Calculated properties

| Formula | Symmetry | Case | Method | Electronic density of states near the Fermi level (within about 0.2 eV) [states/eV per atom] |
|---|---|---|---|---|
| TiCoAgAl | P4mm | (110) surface, 16.1 Å film | HSE12s | 0.475 |
| rhombohedral Zr3O2 (10-11) | R-3c | 9.2 Å film | MS-PBEl | 0.552 |
| MgHfNiZn | F-43m | (110) surface, 8.9 Å film | HSE06 | 0.409 |
| orthorhombic HfW2TiO8 (001) | Immm | 6.9 Å film | HSE06 | 0.116 |
| SrSnS2F | P4/nmm | (100) surface, 3.9 Å film | HSE06 | 0.364 |
| TaNi2P2 | - | film with its surfaces parallel to the (11-20) planes, about 15 Å thick (on the ordered crystal's own axes) | HSE06 | 0.351 |
| cubic NbNiSn (110) | F-43m | 12.6 Å film | PBEsol | 0.664 |
| cubic HfTiMoNi (110) | F-43m | 6.6 Å film | r2SCAN | 0.919 |
| hexagonal scandium monosulfide (10-10) | P63/mmc | 6.1 Å film | r2SCAN | 0.503 |
| CrRh2 | P63/mmc | (0001) surface, 19.1 Å film | PBEsol | 0.785 |
| tetragonal La2Rh2Pd | P4/mbm | - | optB88-vdW | 0.469 |
| BaFeSi3 | - | (100) film, about 8 Å thick (on the ordered crystal's own axes), with Co for the outermost Fe | PBEsol | 0.686 |